Simulation summary

## pair of neutral As and Tl atoms in vacuum, head-on impact, CM-frame energies, lowest electronic state obtained
scalar-relativistic LDA results
remark: not checked against measurements
turning-point distance for a collision energy of 300 eV: 0.935 Å
turning-point distance for a collision energy of 1000 eV: 0.694 Å
turning-point distance for a collision energy of 3000 eV: 0.509 Å